First-principles data

Within DFT-r2SCAN, an O atom (bonded to 1 In, 1 Ga and 1 Zn; 2.62 Å from the defect) at an O vacancy holding two H (charge 0; as two H on metals; the missing O was bonded to 2 In, 1 Ga and 1 Zn; nearest metals Ga at 1.7 Å, Zn at 2.1 Å, In at 2.5 Å, In at 2.8 Å and Ga at 2.9 Å) in a-InGaZnO4 at a low density of 5.53 g/cm³ (remark: such values missed their lab check; a learned potential made the glass) is found to have a quadrupole coupling C_Q of ¹⁷O of 4.81 MHz and a field-gradient asymmetry η of 0.79.